According to LAK on r2SCAN geometries, an In atom (bonded to 5 O at 2.08 to 2.23 Å) in amorphous oxide with a metal composition of In:Ga:Zn = 3:1:1 (pristine, quenched model 7) (remark: such values missed their lab check, which had only other elements; a learned potential made the glass; the sign means little, as η is near 1) has a ¹¹⁵In quadrupolar coupling constant C_Q of 149 MHz. According to r2SCAN+rVV10, the band of the symmetric C-H stretch of CH3 bonded to C (one mode per cell) at the reacting site after the step ZnEt2 → ZnEt* + Et* on Ru(0001), with a quarter layer of O in hcp hollows (2×2) (1.0 nm² cell) (remark: not checked against measurements; the product may have lower forms) has an integrated IR absorption intensity per cell, polarised along the surface normal of 6.6 km/mol. According to HSE, P42/nmc HfO2 containing 3.12 cation% Mg, compensating O vacancies on 1.56% and further uncompensated O vacancies on 3.12% of the O sites (σ = 0, single SQS configuration, Hf31MgO61) (remark: not checked against measurements; the tetragonal cell is distorted, and is tetragonal only on average) has a smallest pseudocubic lattice constant of 5.066 Å, an intermediate pseudocubic lattice constant of 5.076 Å and a longest edge of the pseudocubic cell of 5.186 Å. At the r2SCAN+rVV10 level, the band of the antisymmetric N-C stretch of CH3 bonded to N (3 modes per cell) at the reacting site after the step Mg-O-H* + Hf(NMe2)4 → Mg-O-Hf(NMe2)3* + HNMe2 (earlier: MgCp2 binds at O-H and loses Cp as CpH, then H2O replaces the grafted group's Cp with OH, releasing CpH) on α-cristobalite SiO2(101) with 4.9 single silanols per nm² (1.6 nm² cell) (remark: such values missed their lab check in r2SCAN+rVV10; the product may have lower forms) shows a lower end of the band's harmonic frequency range of 1140 1/cm, a harmonic wavenumber of the highest mode in the band of 1176 1/cm, a band position in the harmonic approximation with the electric vector perpendicular to the surface of 1176 1/cm and a harmonic wavenumber for an electric field parallel to the surface of 1156 1/cm.